Relaxed structures from a DFT study of randomly placed Zn atoms on Al sites in NiAl (Pm-3m); 11.8 per 100 lattice sites, or 24% of the Al sites

They can include metastable forms, forms that only their symmetry keeps from distorting, and reference structures, such as a clean host or a free molecule. Many lattices were held, and may come from another functional. Learned potentials proposed many of the starting structures, and made any amorphous part.

A periodic cell (81 Al, 106 Ni and 25 Zn atoms), relaxed in PBEsol with the lattice free:
212
Lattice="0.0055 -11.4071 5.7088 2.8686 -5.71 -11.4279 14.3059 2.8443 2.8532" pbc="T T T"
Al 4.304 -7.132 -9.98
Ni 2.873 -8.55 -8.582
Ni 5.752 -8.58 -8.588
Ni 2.858 -5.709 -8.589
Ni 5.746 -5.695 -8.58
Ni 8.578 -5.703 -8.563
Ni 11.467 -5.698 -8.569
Al 7.178 -9.995 -7.154
Al 10.024 -7.153 -7.17
Zn 4.307 -7.136 -7.155
Al 10.023 -4.29 -7.15
Al 15.743 -4.301 -7.164
Al 4.292 -12.841 -7.146
Al 4.294 -9.969 -7.134
Al 7.146 -7.133 -7.134
Al 12.895 -7.135 -7.147
Al 4.283 -4.285 -7.131
Al 7.159 -4.285 -7.132
Al 12.879 -4.286 -7.144
Ni 8.601 -2.864 -5.753
Ni 2.885 -17.103 -5.702
Ni 2.893 -14.28 -5.715
Ni 5.731 -14.259 -5.716
Ni 2.892 -11.409 -5.721
Ni 5.741 -11.424 -5.73
Ni 8.572 -11.414 -5.716
Ni 11.46 -11.433 -5.731
Ni 2.867 -8.557 -5.719
Ni 5.747 -8.572 -5.732
Ni 8.595 -8.565 -5.717
Ni 14.293 -8.571 -5.744
Ni 11.447 -8.54 -5.715
Ni 2.884 -5.722 -5.72
Ni 5.72 -5.702 -5.733
Ni 8.617 -5.713 -5.745
Ni 11.443 -5.72 -5.715
Ni 14.299 -5.692 -5.716
Ni 5.723 -2.869 -5.725
Ni 11.454 -2.869 -5.728
Ni 14.308 -2.882 -5.723
Ni 2.87 -2.837 -5.708
Al 4.307 -15.69 -4.288
Al 7.16 -15.688 -4.286
Al 4.291 -12.82 -4.272
Al 7.175 -12.841 -4.288
Zn 10.02 -12.848 -4.288
Al 12.872 -12.831 -4.29
Zn 4.309 -9.984 -4.287
Al 7.146 -9.97 -4.291
Al 10.036 -10.007 -4.293
Zn 12.894 -9.997 -4.291
Zn 15.733 -9.986 -4.279
Al 12.891 -7.152 -4.294
Zn 15.743 -7.154 -4.31
Al 4.302 -7.143 -4.305
Zn 7.163 -7.118 -4.291
Al 10.006 -7.135 -4.293
Zn 1.44 -4.299 -4.302
Zn 4.294 -4.283 -4.27
Zn 7.158 -4.29 -4.286
Al 10.007 -4.271 -4.289
Al 12.873 -4.296 -4.294
Al 15.756 -4.289 -4.276
Zn 10.014 -1.438 -4.284
Al 12.878 -1.44 -4.287
Zn 15.736 -1.439 -4.275
Ni 2.887 -14.276 -2.867
Ni 5.74 -14.272 -2.869
Ni 11.461 -14.283 -2.857
Ni 14.315 -14.251 -2.852
Ni 14.308 -11.456 -2.854
Ni 2.848 -11.396 -2.854
Ni 5.765 -11.413 -2.86
Ni 8.568 -11.41 -2.861
Ni 11.462 -11.428 -2.851
Ni 8.596 -8.567 -2.87
Ni 11.449 -8.545 -2.871
Ni 11.445 -5.716 -2.865
Ni 14.296 -5.722 -2.872
Ni 14.277 -2.876 -2.876
Ni 2.84 -2.836 -2.862
Ni 8.583 -14.277 -2.847
Ni 2.87 -8.56 -2.841
Ni 5.73 -8.556 -2.836
Ni 14.296 -8.543 -2.842
Ni 2.87 -5.73 -2.848
Ni 5.719 -5.73 -2.845
Ni 8.615 -5.707 -2.836
Ni 8.589 -2.868 -2.821
Ni 11.468 -2.874 -2.849
Ni 5.738 -2.844 -2.849
Al 12.884 -9.99 -1.45
Al 15.758 -7.136 -1.451
Al 12.887 -12.853 -1.433
Zn 4.304 -12.831 -1.431
Al 7.143 -12.842 -1.417
Al 10.024 -12.827 -1.436
Al 15.747 -12.832 -1.415
Al 1.435 -9.982 -1.429
Al 4.303 -10.001 -1.447
Al 7.179 -9.983 -1.428
Zn 10.027 -9.986 -1.429
Zn 15.744 -9.995 -1.447
Al 10.022 -7.154 -1.429
Al 1.437 -7.138 -1.448
Al 4.297 -7.121 -1.427
Al 7.162 -7.136 -1.446
Al 12.88 -7.136 -1.435
Al 1.436 -4.283 -1.445
Zn 4.289 -4.27 -1.436
Al 7.144 -4.288 -1.442
Al 10.024 -4.289 -1.427
Al 12.894 -4.295 -1.433
Zn 15.737 -4.284 -1.435
Al 1.432 -1.421 -1.426
Zn 4.287 -1.441 -1.424
Al 7.142 -1.412 -1.427
Al 10.023 -1.436 -1.448
Al 12.893 -1.436 -1.416
Ni 2.856 -11.405 0.006
Ni 5.734 -11.389 0.003
Ni 8.579 -11.409 -0.012
Ni 11.482 -11.418 -0.008
Ni 14.29 -11.415 -0.005
Ni 2.871 -8.561 -0.011
Ni 5.729 -8.566 -0.01
Ni 8.574 -8.555 0.014
Ni 11.469 -8.553 0.009
Ni 14.309 -8.556 -0.002
Ni 2.848 -5.716 0.001
Ni 5.743 -5.714 0.004
Ni 8.585 -5.712 -0.003
Ni 11.453 -5.713 -0.004
Ni 14.301 -5.728 0.002
Ni 2.831 -2.856 0.02
Ni 5.742 -2.869 0.001
Ni 8.593 -2.867 -0.019
Ni 11.443 -2.869 -0.013
Ni 14.3 -2.865 0.01
Ni 2.848 0.007 0.016
Ni 5.712 0.012 0.012
Ni 8.612 -0.003 -0.005
Ni 11.425 -0.011 -0.026
Ni 14.325 -0.004 -0.011
Zn 7.177 -12.854 1.424
Al 1.438 -12.847 1.422
Al 4.312 -12.849 1.422
Al 1.437 -9.983 1.422
Al 4.294 -9.983 1.42
Al 7.158 -9.999 1.441
Al 10.027 -10.004 1.407
Al 12.888 -9.986 1.424
Al 15.76 -10.007 1.406
Al 1.439 -7.137 1.423
Al 4.29 -7.136 1.419
Al 7.155 -7.138 1.42
Al 10.025 -7.136 1.424
Al 12.884 -7.136 1.426
Al 1.419 -4.28 1.427
Al 4.29 -4.286 1.404
Al 7.158 -4.268 1.44
Al 10.018 -4.289 1.422
Al 12.878 -4.272 1.424
Al 4.305 -1.426 1.41
Zn 7.161 -1.425 1.426
Al 10.017 -1.432 1.42
Zn 12.873 -1.418 1.442
Al 10.036 1.428 1.427
Zn 12.877 1.413 1.426
Ni 2.859 -11.403 2.841
Ni 5.713 -11.412 2.836
Ni 14.293 -11.393 2.849
Ni 8.602 -8.55 2.836
Ni 11.452 -8.568 2.849
Ni 14.318 -8.571 2.847
Ni 5.713 -8.546 2.842
Ni 0.036 -5.711 2.849
Ni 5.714 -5.724 2.835
Ni 8.596 -5.725 2.841
Ni 14.307 -5.708 2.849
Ni 5.69 -2.851 2.846
Ni 14.332 -2.884 2.846
Ni 8.604 -11.405 2.86
Ni 11.47 -11.402 2.864
Ni 2.867 -8.561 2.856
Ni 2.86 -5.699 2.855
Ni 11.454 -5.702 2.856
Ni 8.616 -2.854 2.851
Ni 11.423 -2.884 2.857
Ni 11.412 0.006 2.863
Ni 14.344 0.004 2.862
Al 1.44 -9.981 4.284
Al 4.306 -9.999 4.281
Zn 7.159 -9.98 4.277
Al 10.01 -9.983 4.274
Al 12.883 -9.985 4.296
Al 4.288 -7.133 4.278
Al 7.154 -7.138 4.294
Al 10.023 -7.135 4.274
Al 12.883 -7.138 4.274
Zn 7.153 -4.284 4.272
Al 9.997 -4.288 4.295
Al 12.879 -4.271 4.294
Zn 12.877 -1.433 4.274
Ni 5.701 -8.56 5.709
Ni 8.616 -8.557 5.714
Ni 14.324 -8.552 5.699
Ni 11.439 -8.543 5.696
Ni 11.455 -5.728 5.688
Ni 14.317 -5.72 5.699
Al 7.16 -9.983 7.121
Al 12.883 -7.137 7.137

A periodic cell (81 Al, 106 Ni and 25 Zn atoms), relaxed in PBEsol with the lattice free:
212
Lattice="-2.8628 5.7029 -11.4105 2.8686 -11.4287 -5.7181 -14.2839 -2.8413 -0.0024" pbc="T T T"
Ni -14.267 -8.551 -17.122
Al -7.138 -7.151 -15.706
Al -12.851 -7.137 -15.705
Al -9.994 -7.148 -15.688
Al -4.281 -7.136 -15.72
Al -7.124 -4.29 -15.722
Zn -4.284 -4.285 -15.689
Al -1.44 -4.289 -15.702
Ni -11.438 -8.582 -14.287
Ni -8.553 -8.588 -14.291
Ni -14.293 -5.723 -14.282
Ni -11.438 -5.717 -14.306
Ni -8.533 -5.708 -14.296
Ni -5.735 -5.742 -14.274
Ni -2.842 -5.733 -14.295
Ni 0.017 -5.705 -14.287
Ni -14.302 -2.851 -14.272
Ni -11.423 -2.855 -14.282
Ni -8.555 -2.874 -14.306
Ni -5.729 -2.845 -14.285
Ni -2.833 -2.835 -14.266
Al -12.864 -9.991 -12.852
Zn -9.988 -7.132 -12.851
Al -7.153 -7.149 -12.85
Al -4.269 -7.129 -12.853
Zn -1.415 -7.148 -12.854
Zn -4.284 -4.29 -12.861
Al -4.282 1.433 -12.856
Al -9.995 -9.976 -12.848
Al -12.837 -7.122 -12.849
Zn -12.847 -4.284 -12.835
Zn -10.001 -4.29 -12.847
Al -7.137 -4.271 -12.847
Al -1.441 -4.31 -12.847
Al -15.715 -1.427 -12.842
Al -12.846 -1.439 -12.841
Zn -9.978 -1.438 -12.84
Zn -7.159 -1.428 -12.834
Al -4.299 -1.449 -12.841
Al -1.413 -1.438 -12.841
Al -7.144 1.424 -12.837
Ni -11.437 -8.573 -11.411
Ni -8.546 -8.59 -11.408
Ni -5.717 -8.564 -11.44
Ni -2.867 -8.559 -11.439
Ni 0.038 -8.578 -11.424
Ni -14.306 -5.732 -11.421
Ni -11.422 -5.726 -11.4
Ni -8.54 -5.708 -11.402
Ni -5.725 -5.73 -11.415
Ni -2.855 -5.724 -11.395
Ni 0.021 -5.704 -11.409
Ni -8.565 -2.87 -11.382
Ni -5.714 -2.858 -11.398
Ni -2.84 -2.85 -11.408
Ni -14.313 -2.844 -11.428
Ni -11.414 -2.845 -11.409
Ni -14.299 0.02 -11.438
Ni -11.432 0.019 -11.421
Ni -8.577 0.026 -11.388
Ni -5.693 0.012 -11.409
Ni -2.857 -0.013 -11.417
Ni -8.587 2.838 -11.406
Ni -5.712 2.823 -11.388
Ni -2.848 2.838 -11.401
Ni -14.292 2.857 -11.419
Ni -11.435 2.854 -11.417
Al -12.845 -9.987 -9.995
Al -9.991 -9.994 -9.98
Al -7.116 -10.015 -9.998
Zn -4.264 -9.996 -9.981
Al -4.285 -7.16 -9.992
Al -1.418 -7.16 -10.011
Al -12.849 -7.119 -9.991
Al -9.988 -7.139 -10.01
Al -7.137 -7.141 -9.992
Zn -12.859 -4.275 -9.991
Al -10.007 -4.284 -10.004
Al -7.14 -4.288 -9.985
Al -4.285 -4.293 -10.01
Al -1.427 -4.297 -9.989
Al -15.697 -1.421 -9.992
Zn -12.861 -1.428 -9.993
Al -10.016 -1.424 -9.986
Al -7.138 -1.427 -10.003
Al -4.283 -1.433 -9.987
Al -1.417 -1.437 -9.973
Al -15.717 1.436 -9.992
Al -12.864 1.417 -9.994
Al -10.003 1.432 -9.988
Al -7.142 1.427 -9.982
Al -4.282 1.421 -9.984
Al -4.286 4.279 -9.985
Ni -11.429 -11.432 -8.586
Ni -8.555 -11.424 -8.576
Ni -5.714 -11.437 -8.563
Ni -8.546 -8.559 -8.582
Ni 0.019 -8.561 -8.554
Ni -11.427 -8.545 -8.582
Ni -5.737 -8.549 -8.565
Ni -2.833 -8.537 -8.553
Ni -11.392 -5.726 -8.567
Ni -8.576 -5.709 -8.561
Ni -5.708 -5.715 -8.564
Ni -2.852 -5.718 -8.57
Ni 0.006 -5.715 -8.565
Ni -11.407 -2.858 -8.57
Ni -8.562 -2.866 -8.577
Ni -5.711 -2.861 -8.566
Ni -2.868 -2.877 -8.576
Ni -0.011 -2.899 -8.57
Ni -14.303 -2.827 -8.566
Ni -11.435 0.03 -8.562
Ni -8.556 0.01 -8.578
Ni -5.71 -0.002 -8.553
Ni -2.87 0.01 -8.571
Ni -5.734 2.847 -8.569
Ni -2.843 2.832 -8.574
Ni -8.571 2.861 -8.554
Ni -14.297 0.02 -8.542
Zn -4.281 -9.992 -7.151
Al -12.843 -1.431 -7.153
Al -9.987 -12.826 -7.144
Al -12.828 -9.985 -7.145
Zn -9.988 -9.989 -7.138
Al -7.136 -9.995 -7.138
Al -1.431 -10.011 -7.144
Al 1.441 -10.012 -7.144
Al -9.992 -7.153 -7.128
Al -4.283 -7.157 -7.14
Al -12.847 -7.119 -7.145
Al -7.139 -7.134 -7.139
Al -1.418 -7.136 -7.145
Zn -12.869 -4.28 -7.149
Al -10.01 -4.263 -7.134
Al -7.138 -4.282 -7.127
Al -4.285 -4.288 -7.142
Al -1.428 -4.277 -7.123
Zn -10 -1.416 -7.131
Al -7.152 -1.43 -7.143
Al -4.269 -1.43 -7.137
Zn -1.421 -1.436 -7.136
Al -10 1.413 -7.137
Al -7.144 1.429 -7.123
Al -4.285 1.442 -7.118
Al -1.427 1.406 -7.133
Ni -11.43 -11.425 -5.702
Ni -8.543 -11.427 -5.7
Ni -5.718 -11.433 -5.708
Ni -2.857 -11.436 -5.712
Ni 0.023 -11.408 -5.708
Ni -11.447 -8.556 -5.706
Ni -8.533 -8.56 -5.705
Ni -5.727 -8.551 -5.696
Ni 0.017 -8.557 -5.736
Ni -2.844 -8.544 -5.717
Ni -11.421 -5.719 -5.739
Ni -8.567 -5.712 -5.747
Ni -5.696 -5.725 -5.72
Ni -2.868 -5.727 -5.728
Ni 0.022 -5.728 -5.731
Ni -8.549 -2.854 -5.734
Ni -2.882 -2.854 -5.702
Ni 0.01 -2.881 -5.709
Ni -14.289 -2.817 -5.701
Ni -11.443 -2.843 -5.728
Ni -5.699 -2.837 -5.72
Ni -14.283 0.007 -5.711
Ni -11.462 0.029 -5.707
Ni -8.552 0.012 -5.718
Ni -5.715 -0.024 -5.727
Ni -2.856 -0.005 -5.698
Al -9.99 -9.971 -4.288
Al -7.129 -9.991 -4.273
Al -12.852 -7.119 -4.287
Zn -9.994 -7.119 -4.286
Al -7.151 -7.115 -4.27
Al -4.281 -7.135 -4.274
Al -1.421 -7.136 -4.291
Al 1.434 -7.142 -4.286
Zn -12.842 -4.274 -4.296
Zn -9.998 -4.272 -4.285
Zn -7.15 -4.279 -4.289
Al -4.284 -4.282 -4.287
Zn -1.423 -4.297 -4.291
Al -12.845 -1.431 -4.285
Zn -10 -1.435 -4.301
Al -7.154 -1.428 -4.284
Al -4.286 -1.413 -4.265
Al -1.413 -1.446 -4.283
Zn -4.302 1.433 -4.279
Al -1.442 1.427 -4.281
Ni -5.698 -5.689 -2.872
Ni -2.853 -5.71 -2.853
Ni -5.712 -2.851 -2.856
Ni -2.865 -2.87 -2.873
Ni 0.017 -2.87 -2.852
Ni -14.287 -2.82 -2.862
Ni -5.716 -0.025 -2.852
Ni -2.844 0.008 -2.864
Ni -11.432 -5.71 -2.829
Ni -8.574 -5.705 -2.832
Ni 0.013 -5.731 -2.842
Ni -11.441 -2.836 -2.827
Ni -8.555 -2.839 -2.824
Al -12.872 -4.268 -1.446
Al -10 -4.271 -1.444
Al -7.141 -4.289 -1.443
Al -10 -1.422 -1.439
Al -7.129 -1.414 -1.424
Zn -4.265 -1.431 -1.421
Zn -1.436 -1.431 -1.426

A periodic cell (81 Al, 106 Ni and 25 Zn atoms), relaxed in PBEsol with the lattice free:
212
Lattice="0.0027 -5.7191 11.4187 -8.5777 8.5732 5.7046 -11.4427 -8.5764 -2.8563" pbc="T T T"
Zn -12.886 -7.142 -1.425
Al -10.024 -7.138 -1.442
Ni -11.425 -8.583 0.01
Ni -14.316 -5.707 0.033
Ni -11.436 -5.748 0.019
Ni -8.563 -5.746 -0.002
Ni -5.72 -2.865 -0.002
Ni -8.555 -2.833 0.002
Al -12.87 -7.148 1.426
Al -10.013 -7.137 1.44
Al -15.741 -4.289 1.437
Al -12.858 -4.288 1.408
Zn -10.01 -4.281 1.425
Al -7.166 -4.286 1.442
Al -4.28 -4.286 1.424
Al -12.872 -1.427 1.424
Al -10.009 -1.442 1.427
Al -7.15 -1.412 1.426
Al -4.289 -1.417 1.425
Al -1.429 -1.434 1.427
Zn -4.283 1.421 1.418
Ni -11.438 -8.605 2.832
Ni -8.577 -8.586 2.845
Ni -14.282 -5.703 2.813
Ni -11.468 -5.714 2.831
Ni -8.562 -5.743 2.832
Ni -5.707 -5.729 2.839
Ni -14.286 -2.85 2.838
Ni -8.567 -2.818 2.843
Ni -5.706 -2.845 2.837
Ni -14.317 -0.013 2.834
Ni -11.422 -0.01 2.84
Ni -8.594 2.845 2.841
Ni -2.871 -2.853 2.867
Ni -17.164 -2.841 2.851
Ni -11.47 -2.837 2.859
Ni -17.152 -0.016 2.866
Ni -8.595 -0.015 2.878
Ni -5.718 -0.021 2.88
Ni -2.857 -0.025 2.879
Ni -5.7 2.87 2.861
Al -12.872 -9.995 4.282
Al -10.011 -10.009 4.282
Zn -12.872 -7.154 4.282
Zn -10.028 -7.139 4.282
Al -7.164 -7.133 4.28
Zn -15.728 -4.301 4.278
Al -12.875 -4.298 4.277
Zn -9.998 -4.296 4.264
Zn -7.154 -4.29 4.28
Al -4.308 -4.287 4.283
Al -18.592 -1.432 4.278
Al -15.73 -1.448 4.277
Al -12.871 -1.412 4.278
Al -10.012 -1.442 4.296
Al -7.147 -1.443 4.284
Al -4.288 -1.432 4.282
Al -1.428 -1.434 4.281
Al -15.717 1.425 4.278
Zn -12.879 1.426 4.276
Al -10.021 1.441 4.283
Al -7.148 1.442 4.266
Al -4.287 1.43 4.283
Al -12.858 4.27 4.26
Zn -9.995 4.29 4.292
Zn -7.164 4.289 4.277
Ni -11.464 -11.413 5.711
Ni -14.308 -8.609 5.729
Ni -11.436 -8.61 5.734
Ni -8.572 -8.591 5.723
Ni -14.285 -5.702 5.74
Ni -11.454 -5.697 5.733
Ni -8.575 -5.729 5.739
Ni -5.701 -5.739 5.724
Ni -11.47 -2.862 5.696
Ni -2.859 -2.87 5.71
Ni -17.162 -2.841 5.702
Ni -14.283 -2.848 5.719
Ni -8.565 -2.848 5.714
Ni -5.704 -2.845 5.73
Ni -0.027 -2.839 5.711
Ni -17.163 0 5.699
Ni -14.317 -0.024 5.72
Ni -11.435 0.003 5.708
Ni -8.567 0.014 5.694
Ni -5.73 -0.012 5.692
Ni -2.856 -0.023 5.683
Ni -11.448 2.846 5.716
Ni -8.564 2.816 5.722
Ni -5.73 2.845 5.694
Ni -14.315 2.881 5.715
Ni -11.469 5.736 5.695
Ni -8.558 5.75 5.719
Ni -8.58 8.549 5.703
Al -15.732 -7.154 7.115
Al -4.286 -7.164 7.137
Al -12.871 -7.15 7.116
Al -10.011 -7.147 7.118
Al -7.15 -7.148 7.135
Al -15.742 -4.291 7.117
Al -10.013 -4.272 7.117
Al -7.149 -4.291 7.119
Al -1.413 -4.289 7.138
Al -18.59 -1.448 7.131
Al -15.73 -1.432 7.133
Al -12.854 -1.432 7.136
Zn -10.007 -1.43 7.136
Al -7.163 -1.43 7.148
Al -4.288 -1.419 7.135
Al -15.729 1.427 7.132
Al -12.87 1.427 7.115
Al -10.008 1.428 7.15
Al -7.131 1.426 7.131
Zn -4.269 1.44 7.129
Zn -10.007 4.288 7.119
Al -7.145 4.283 7.134
Al -12.871 -10.009 7.151
Al -10.009 -10.023 7.153
Al -12.87 -4.29 7.15
Al -4.287 -4.292 7.154
Ni -11.443 -11.444 8.544
Ni -14.312 -8.569 8.548
Ni -11.437 -8.547 8.537
Ni -14.32 -5.738 8.543
Ni -11.423 -5.736 8.543
Ni -2.835 -5.731 8.549
Ni -14.312 -2.852 8.549
Ni -5.72 -2.864 8.533
Ni -8.558 0.016 8.55
Ni -8.557 2.845 8.545
Ni -8.56 -11.439 8.57
Ni -8.568 -8.567 8.55
Ni -5.73 -8.566 8.582
Ni -17.135 -5.748 8.554
Ni -8.582 -5.708 8.559
Ni -5.732 -5.729 8.552
Ni -11.439 -2.86 8.566
Ni -8.58 -2.895 8.562
Ni -2.842 -2.851 8.553
Ni -17.129 -2.836 8.559
Ni -14.292 -0.001 8.562
Ni -11.465 -0.007 8.563
Ni -5.716 -0.002 8.558
Ni -5.73 2.841 8.57
Ni -11.468 2.862 8.556
Ni -8.579 5.732 8.556
Zn -12.855 -10.015 9.992
Zn -10.021 -10.003 10.003
Al -7.166 -10.006 9.993
Al -15.729 -7.153 9.985
Al -10.007 -7.161 9.986
Al -12.871 -7.144 9.984
Al -7.149 -7.146 9.989
Al -4.288 -7.133 9.99
Zn -18.585 -4.288 9.986
Al -15.731 -4.294 9.983
Zn -12.871 -4.298 9.988
Al -10.023 -4.292 9.986
Al -7.134 -4.274 10.001
Zn -4.284 -4.293 9.999
Al -1.427 -4.293 10.003
Al -12.868 -1.452 10.003
Al -15.727 -1.429 9.986
Al -9.992 -1.419 9.974
Zn -7.148 -1.434 9.989
Al -4.301 -1.449 9.991
Al -12.852 1.427 9.985
Zn -10.01 1.429 9.985
Al -7.158 1.425 9.989
Al -9.995 4.269 9.971
Zn -7.145 4.289 10.002
Ni -14.308 -8.57 11.421
Ni -11.455 -8.537 11.422
Ni -2.839 -5.758 11.411
Ni -17.139 -5.747 11.409
Ni -14.313 -5.728 11.429
Ni -11.423 -5.733 11.432
Ni -8.588 -5.728 11.393
Ni -5.732 -5.749 11.405
Ni -14.328 -2.87 11.414
Ni -11.406 -2.864 11.415
Ni -8.603 -2.861 11.412
Ni -17.135 -2.835 11.409
Ni -5.708 -2.839 11.428
Ni -2.855 -2.84 11.4
Ni -14.309 0.014 11.388
Ni -11.437 -0.015 11.409
Ni -8.576 -0.008 11.444
Ni -5.707 0.004 11.43
Ni -8.586 2.849 11.423
Ni -11.452 2.878 11.425
Al -15.731 -7.153 12.841
Zn -18.585 -4.295 12.825
Al -15.748 -4.292 12.841
Al -12.868 -4.278 12.842
Al -9.99 -4.295 12.843
Zn -7.139 -4.294 12.846
Al -15.714 -1.433 12.841
Zn -12.873 -1.436 12.841
Al -7.147 -1.448 12.843
Al -4.271 -1.443 12.846
Al -10.008 1.424 12.823
Al -7.147 1.438 12.839
Al -10.02 -1.435 12.855
Ni -8.574 0.016 14.236
Ni -14.327 -2.863 14.268
Ni -11.421 -2.879 14.257
Ni -11.44 0.019 14.269
Ni -5.705 0.003 14.257
Ni -8.6 2.83 14.268
Al -10.003 1.408 15.694
Al -7.146 1.425 15.694
